Calculated properties

The Y_Ge–Si_Ge complex in quartz-type GeO2 (charge 0, spin 1/2, about C1 symmetry, nucleus: Ge with 4 O at 1.73 to 1.74 Å, 4.42 Å from the atom with the most spin) was studied in r2SCAN on HSE06 geometries (remark: a lower, rearranged state exists), where its CQ(⁷³Ge) equals 7.36 MHz and its N↑ − N↓ in the atom's Voronoi cell equals 0.000 electrons.
The V_Al–Ge_Al complex in aluminum nitride AlN (charge 0, spin 1, about C1 symmetry, nucleus: Ge with 4 N at 1.79 to 1.90 Å, part of the defect, 3.75 Å from the atom with the most spin) was studied in PBEsol on HSE06 geometries, where its CQ(⁷³Ge) equals 32.4 MHz and its N↑ − N↓ in the atom's Voronoi cell equals 0.001 electrons.
Within r2SCAN on HSE06 geometries, the Li_Ga–Ge_Ga complex in gallium nitride GaN (charge 0, spin 1/2, about Cs symmetry, nucleus: Ge with 4 N at 1.83 to 1.89 Å, part of the defect, 5.12 Å from the atom with the most spin) is found to have a CQ(⁷³Ge) of 20.9 MHz and a N↑ − N↓ in the atom's Voronoi cell of 0.001 electrons.
Ge on Ga's site next to interstitial O in β-Ga2O3 in C2/m (charge 0, spin 1/2, on the Ga site with 4 O at a mean 1.84 Å, about C1 symmetry, nucleus: Ge with 5 O at 1.79 to 1.88 Å, part of the defect, 1.88 Å from the atom with the most spin) was studied in PBEsol on HSE06 geometries (remark: this charge is never the stable one), where its CQ(⁷³Ge) equals -22.5 MHz and its N↑ − N↓ in the atom's Voronoi cell equals 0.000 electrons.
Within PBEsol on HSE06 geometries, the La_Al–Ge_Al complex in alpha-Al2O3 (charge 0, spin 1/2, about C1 symmetry, nucleus: Ge with 6 O at 1.94 to 2.15 Å, part of the defect and with the most spin) (remark: this charge is never the stable one) is found to have a CQ(⁷³Ge) of 18.6 MHz and a N↑ − N↓ in the atom's Voronoi cell of 0.371 electrons.